{"formula": "K2AgAuH6", "sg": "I4/mmm", "xc": "PET-MAD-S 1.6 (machine-learned potential)", "C44 [GPa]": 20.80, "highest Γ-point phonon frequency of the simulation cell [cm⁻¹]": 1788, "energy of mixing ΔE_mix (reference states: KAuH3 and KAgH3, both in space group I4/mmm) [meV/atom]": -33.63, "Poisson's ratio (Voigt–Reuss–Hill average)": 0.176, "longitudinal acoustic velocity (polycrystalline average) [km/s]": 3.250, "transverse elastic wave velocity in the polycrystal [km/s]": 2.039}